r2SCAN+rVV10 predicts that a shorted metal-ferroelectric-metal structure of Pca2_1 HfO₂(001) with Rh(111) as top and bottom electrodes (8 cation monolayers, single-domain state, abrupt contacts to face-centred cubic Rh strained onto the film, P defined relative to centrosymmetric cubic fluorite) (remark: the same calculation in HSE06 missed its lab check; the electrode is strained by up to 5.8%) has a Schottky barrier for holes Φ_Bp (P toward the contact) of 1.86 eV.